According to r2SCAN meta-GGA, the (001) surface of SrScAgTe3 (P21/m) (9.5 Å film) has a surface energy of 0.28 J/m2.
At the SevenNet-0 (machine-learned potential) level, a P substitutional on Sb (site 2 of 3) in InGa3AsSb3 (Pm) (1 in 12) shows a substitution energy of -0.41 eV.
According to GGA-PBEsol, the (101) surface of Rb2OsO4 (I-42m) (5.1 Å film) has an ionization energy of 3.75 eV.
According to r2SCAN+rVV10, a sheet of WO2F2 (Cc) (2 layers) has a cleavage energy of 0.43 J/m2.
At the DFT-LDA level, an As substitutional on Te (site 1 of 3) in In8Te3Se4S (Pm) (1 in 6) shows a calculated gap between filled and empty levels of 0.000 eV.
Measurements on Ta2Si (tetragonal, I4/mcm) find a formation enthalpy of -126.4 kJ/mol. At the DFT-LDA level, Ta2Si (Pnma) (remark: doubtful: it includes the strain energy of another functional's geometry) shows a formation energy of -0.55 eV/atom.
According to GGA-PBEsol, Y3RhAg2Ga3 (P-62m) has a volume of 19.8 Å³/atom.
At the r2SCAN meta-GGA level, the (11-20) surface of YH2Cl (P6/mmm) (3.8 Å film) shows a calculated smallest direct gap of 3.253 eV.
At the GGA-PBEsol level, the (001) surface of CrPd5Au6 (Immm) (6.0 Å film) (remark: not the ground state) shows a work function of 5.31 eV.
According to r2SCAN meta-GGA, neutral Cu at an interstitial site in InGa2AlAs4 (C2/m) (32-atom cell) has a density of states within about 0.4 eV of the Fermi level of 0.291 states/eV per atom.
At the r2SCAN meta-GGA level, the (110) surface of AuAg8 (I4/mmm) (6.1 Å film) shows a work function of 4.24 eV.
At the r2SCAN meta-GGA level, Cs2PaF7 (C2/c) shows a shortest distance between two atoms of 2.164 Å.
At the optB88-vdW level, the (010) surface of YScMn2CSi2 (Cm) (5.5 Å film) shows a net magnetic moment of 0.50 μB/atom.
At the r2SCAN meta-GGA level, Cl substituting for O (5-fold site) in Ba3SrTa2O9 (P63/m) (1 in 18) shows a net spin moment of the cell of 1 μB and a largest spin moment on one atom of 0.180 μB.
According to PET-OMat-S (machine-learned potential), Fe3Al5 (P4/mmm) has a volume of 12.5 Å³/atom.
According to MS-PBEl, the (110) surface of Ni2GaSi (P4/mmm) (5.9 Å film) has a work function of 4.75 eV.
According to GGA-PBEsol, a neutral Zr vacancy (next to 3 C) in Zr3InCN (P-3m1) (36-atom cell, from the pure elements) has a formation energy of 5.55 eV.
At the PET-OMAD-S (machine-learned potential) level, a neutral Nb monovacancy (site 4 of 4) in Nb4WSe10 (Cm) (45-atom cell, from the pure elements) (remark: doubtful: it includes the strain energy of another functional's geometry) shows a formation energy of 4.64 eV.
According to r2SCAN meta-GGA, a Nb substitutional on Ti in half-Heusler TiPtGe (1 in 8) has a lattice constant a of 5.961 Å, a mean distance from the doped site to its 4 nearest neighbours of 2.587 Å and a change in volume per atom of 0.698 %.
According to r2SCAN meta-GGA, a neutral P monovacancy (site 3 of 8) in In3GaAl4P8 (P3m1) (48-atom cell, from the pure elements) (remark: doubtful) has a formation energy of 2.81 eV.
At the PET-OMAD-S (machine-learned potential) level, a Se substitutional on Te in Y4As3Te (Pmmm) (1 in 4) shows a substitution energy of -1.08 eV.
According to r2SCAN+rVV10, CaLaPt2Ni6B2 (P6/mmm) (remark: doubtful: the average over energy may be far from the value at the Fermi level itself, and can even change the other way) has a density of states within about 0.4 eV of the Fermi level of 0.400 states/eV per atom.
At the r2SCAN meta-GGA level, the (110) surface of Ga2PBi (I-42d) (8.3 Å film) shows a mean distance to the nearest neighbour of 2.440 Å, a distance between the film's outermost nuclei of 6.918 Å and a shortest distance between two atoms of 2.315 Å.
At the r2SCAN+D3(BJ) level, a neutral Zn monovacancy in Zr2Pd4ZnAl (P-3m1) (72-atom cell, from the pure elements) shows a formation energy of 1.62 eV.